Simulation summary

Task: estimate the DFT (r2SCAN) result for ErPd2Ge in Pnma.
Answer: formation energy -0.95 eV per atom

Q: What does r²SCAN+rVV10 give for C7H4Ag2O6S in C2/c?
A: The formation energy is -0.52 eV per atom.

Task: estimate the r²SCAN+rVV10 result for AlSCl in Pca21.
Answer: formation energy -1.51 eV per atom

Task: estimate the DFT (r2SCAN) result for Mo2Ru5GaB2 in P4/mbm.
Answer: formation energy -0.33 eV per atom

Task: estimate the r²SCAN+rVV10 result for Na3Li2Br3Cl2 in I4/mmm.
Answer: formation energy -1.88 eV per atom

Task: estimate the r²SCAN+rVV10 result for Rb2CaGeBr6 in Fm-3m.
Answer: formation energy -1.65 eV per atom

Q: What does DFT (r2SCAN) give for Mn4FeC2 in C2?
A: The formation energy is 0.04 eV per atom.

Task: estimate the r²SCAN+rVV10 result for SeI2Cl in P1.
Answer: formation energy -0.11 eV per atom

Task: estimate the DFT (r2SCAN) result for V2Pd3Au2 in P-1.
Answer: formation energy -0.16 eV per atom

Task: estimate the DFT (r2SCAN) result for CuGa2Se4 in I-42m.
Answer: formation energy -0.55 eV per atom

Q: What does r²SCAN+U give for Ba2Mn3(SeO3)6 in P2_1/c?
A: The formation energy is -1.64 eV per atom.

Q: What does r²SCAN+rVV10 give for Ta3Se8Br6 in P-1?
A: The formation energy is -0.78 eV per atom.

Task: estimate the r²SCAN+rVV10 result for RbKTlCl3 in P2_1/m.
Answer: formation energy -1.89 eV per atom

Task: estimate the r²SCAN+rVV10 result for C16H12N6S4Zn in P-1.
Answer: formation energy -0.03 eV per atom

Task: estimate the DFT (r2SCAN) result for La8Sn5As in I-4.
Answer: formation energy -1.02 eV per atom

Task: estimate the DFT (r2SCAN) result for Y6RuCu5 in Cmmm.
Answer: formation energy -0.25 eV per atom

Task: estimate the DFT (r2SCAN) result for Ba2PdCu in P2_1/m.
Answer: formation energy -0.30 eV per atom

Q: What does DFT (r2SCAN) give for La2CuAl in Imm2?
A: The formation energy is -0.27 eV per atom.

Task: estimate the r²SCAN+rVV10 result for RbNaInI3 in P2_1/m.
Answer: formation energy -1.17 eV per atom

Q: What does r²SCAN+rVV10 give for C6H6ClN3O2 in Pc?
A: The formation energy is -0.30 eV per atom.

Task: estimate the r²SCAN+rVV10 result for Sr4AuBi2 in R-3m.
Answer: formation energy -0.94 eV per atom

Task: estimate the r²SCAN+rVV10 result for Ba2RhN in P4/mmm.
Answer: formation energy -0.55 eV per atom

Q: What does DFT (r2SCAN) give for CaPd3 in Pm-3m?
A: The formation energy is -0.52 eV per atom.

Q: What does DFT (r2SCAN) give for MgTi5Pd6 in Immm?
A: The formation energy is -0.55 eV per atom.

Task: estimate the DFT (r2SCAN) result for ZrCuAgZn in F-43m.
Answer: formation energy -0.12 eV per atom

Q: What does DFT (r2SCAN) give for cubic UNi2Sn?
A: The formation energy is -0.26 eV per atom.

Task: estimate the r²SCAN+U result for Ra2YCu2CoO7 in Pmmm.
Answer: formation energy -2.10 eV per atom

Q: What does DFT (r2SCAN) give for Na3Cr2TiS6 in C2/m?
A: The formation energy is -1.36 eV per atom.

Q: What does r²SCAN+rVV10 give for CsTlZnBr4 in P2_1/m?
A: The formation energy is -1.35 eV per atom.

Q: What does DFT (r2SCAN) give for Mg2AuGa2 in C2/m?
A: The formation energy is -0.32 eV per atom.

Task: estimate the DFT (r2SCAN) result for BaZn3In2O7 in P6_3mc.
Answer: formation energy -1.90 eV per atom

Task: estimate the DFT (r2SCAN) result for La3Ni7Ga2 in R-3m.
Answer: formation energy -0.39 eV per atom